We ran r2SCAN on MgScTa (Fmm2, no. 42) and found that its theoretical band gap E_g is 0.00 eV.

When the Al₂CaO₄ (010) surface (P2₁/m, no. 11) (3.8 Å thick layer) is calculated with HSE06, the average nearest-neighbour interatomic distance is 1.915 Å, the separation of the film's two opposite outermost atomic planes is 2.161 Å and the shortest nearest-neighbor distance is 1.828 Å.

We ran PBEsol+DMFT on the CuTe₂Ti₆ (101̄0) surface (P6̄2m, no. 189) (6.1 Å thick layer) and found that its maximum dynamically screened moment of a d shell in the paramagnetic state is 0.560 μB, its largest unscreened (instantaneous) d-shell local moment is 1.757 μB and its quasiparticle mass enhancement is 1.440.

When the CsGaH₄ (100) surface (Pnma, no. 62) (9.9 Å thick layer) is calculated with PBEsol, the ionization energy is 6.04 eV.

When the AsGaO₄ (110) surface (C222₁, no. 20) (10.0 Å thick layer) is calculated with HSE12s, the theoretical band gap E_g is 5.28 eV.

We ran HSE06 on the As₂Cs₄Zn (112̄0) surface (R3̄m, no. 166) (9.2 Å thick layer) and found that its theoretical band gap E_g is 0.78 eV.

We ran OFR2 on a neutral silicon-on-tin antisite (SiSn) (site 1 of 2) in Si₅Sn (P3m1, no. 156) (supercell of 36 atoms, under tin-rich conditions) (remark: doubtful: it includes the strain energy of another functional's geometry) and found that its E_form is -0.71 eV.

We ran HISS on the TaTi (100) surface (Cmmm, no. 65) (9.3 Å thick layer) (remark: doubtful: it includes the strain energy of another functional's geometry) and found that its γ_surf is 2.45 J/m².